Crystal	Symmetry	Theory	Energy of mixing ΔE_mix (reference states: Rb2PdSe2 and Cs2PdSe2, both in space group Immm) [meV per atom]
PdRbCsSe2	C2/m	r2SCAN+SOC	6.716